Calculated properties

Formula, Symmetry, System, Functional, D(E) averaged from about 0.2 eV below to about 0.2 eV above EF [states/eV per atom]
Hf2CoAu, P21/m, "(100) surface, 10.0 Å film", DFT-PBEsol, 0.906